First-principles data

Task: estimate the r²SCAN result for SnO2 in P42/mnm (rutile-type structure, in tension along [100], other stresses relaxed).
Answer: energy relative to the unstrained structure at 1% tensile strain 0.5 meV per atom, energy relative to the unstrained structure at 2.5% tensile strain 3.0 meV per atom, energy relative to the unstrained structure at 5% tensile strain 12.0 meV per atom, energy relative to the unstrained structure at 7.5% tensile strain 26.9 meV per atom, energy relative to the unstrained structure at 10% tensile strain 47.6 meV per atom and energy relative to the unstrained structure at 12.5% tensile strain 73.6 meV per atom

Task: estimate the r²SCAN result for Ru in Fm3̄m (tensile loading in the [210] direction, uniaxial stress state).
Answer: energy relative to the unstrained structure at 1% tensile strain 1.7 meV per atom, energy relative to the unstrained structure at 2.5% tensile strain 10.6 meV per atom and energy relative to the unstrained structure at 5% tensile strain 40.7 meV per atom

Task: estimate the r²SCAN result for SiC in F-43m (in shear on (001) along [100], other stresses relaxed).
Answer: energy increase ΔE relative to the unsheared crystal at 21% shear strain 353.5 meV per atom, energy increase ΔE relative to the unsheared crystal at 24.5% shear strain 470.6 meV per atom, energy increase ΔE relative to the unsheared crystal at 28% shear strain 598.9 meV per atom, energy increase ΔE relative to the unsheared crystal at 31.5% shear strain 740.5 meV per atom, energy increase ΔE relative to the unsheared crystal at 35% shear strain 900.2 meV per atom and energy increase ΔE relative to the unsheared crystal at 35.9% shear strain 966.3 meV per atom

Q: What does r²SCAN give for an ordered alloy formed by replacing 1 out of every 8 P atoms with Bi in InP in F4̄3m (In₈P₇Bi (F4̄3m), uncharged cell, pure shear stress on (111) along [112̄], other stresses zero)?
A: The energy increase ΔE relative to the unsheared crystal at 35% shear strain is 152.3 meV per atom, the energy increase ΔE relative to the unsheared crystal at 38.5% shear strain is 172.0 meV per atom and the energy increase ΔE relative to the unsheared crystal at 42% shear strain is 192.2 meV per atom.

Q: What does r²SCAN give for BAs in F4̄3m (under uniaxial strain perpendicular to (100), in-plane lattice parameters fixed)?
A: The energy relative to the unstrained structure at 36% tensile strain is 1084.2 meV per atom and the energy relative to the unstrained structure at 39% tensile strain is 1213.3 meV per atom.

Task: estimate the r²SCAN result for GeTe in R3m (polar rhombohedral structure, in compression along [0001], other stresses relaxed) (remark: past the first instability in r2SCAN).
Answer: deformation energy (8% compressive strain) 19.1 meV per atom, deformation energy (10% compressive strain) 32.0 meV per atom, deformation energy (12% compressive strain) 48.7 meV per atom, deformation energy (14% compressive strain) 67.8 meV per atom, deformation energy (16% compressive strain) 89.0 meV per atom and deformation energy (18% compressive strain) 112.7 meV per atom

Task: estimate the r²SCAN result for NbN in Fm3̄m (under uniaxial compression along [111], all other stress components relaxed) (remark: in r2SCAN the structure is unstable, or nearly so, even before it's strained).
Answer: deformation energy (20% compressive strain) 351.7 meV per atom

Task: estimate the r2SCAN+rVV10 result for C in P6₃/mmc (layered graphitic form, fully relaxed shear deformation on the (101̄0)[1̄21̄0] slip system) (remark: past the first instability in r2SCAN+rVV10).
Answer: energy increase ΔE relative to the unsheared crystal at 21% shear strain 528.4 meV per atom, energy increase ΔE relative to the unsheared crystal at 24.5% shear strain 707.0 meV per atom, energy increase ΔE relative to the unsheared crystal at 25.4% shear strain 754.0 meV per atom, energy increase ΔE relative to the unsheared crystal at 26.2% shear strain 801.7 meV per atom, energy increase ΔE relative to the unsheared crystal at 28% shear strain 901.5 meV per atom and energy increase ΔE relative to the unsheared crystal at 31.5% shear strain 1105.5 meV per atom

Q: What does r²SCAN give for HfC in Fm3̄m (tensile loading in the [110] direction, uniaxial stress state) (remark: past the first instability in r2SCAN)?
A: The energy relative to the unstrained structure at 32.5% tensile strain is 1042.0 meV per atom and the energy relative to the unstrained structure at 35% tensile strain is 1147.2 meV per atom.

Task: estimate the r²SCAN result for SrF₂ in Fm3̄m (fluorite structure, uniaxial tension along [110], all other stress components relaxed) (remark: past the first instability in r2SCAN).
Answer: energy relative to the unstrained structure at 15% tensile strain 81.8 meV per atom, energy relative to the unstrained structure at 17.5% tensile strain 106.2 meV per atom, energy relative to the unstrained structure at 20% tensile strain 131.8 meV per atom, energy relative to the unstrained structure at 22.5% tensile strain 158.4 meV per atom, energy relative to the unstrained structure at 25% tensile strain 185.4 meV per atom and energy relative to the unstrained structure at 27.5% tensile strain 212.4 meV per atom

Task: estimate the r²SCAN result for an ordered alloy formed by replacing 1 out of every 8 Ti atoms with V in TiN in Fm3̄m (neutral Ti7VN8 cell of symmetry Fm-3m, in tension along [100], other stresses relaxed).
Answer: energy relative to the unstrained structure at 15% tensile strain 207.6 meV per atom, energy relative to the unstrained structure at 17.5% tensile strain 255.1 meV per atom and energy relative to the unstrained structure at 20% tensile strain 301.1 meV per atom

Q: What does r²SCAN give for In in I4/mmm (bct, sheared along [100] on (011), all other stress components zero) (remark: in r2SCAN the structure is unstable, or nearly so, even before it's strained; past the peak, where the crystal may have given way)?
A: The energy increase ΔE relative to the unsheared crystal at 7.9% shear strain is 2.5 meV per atom.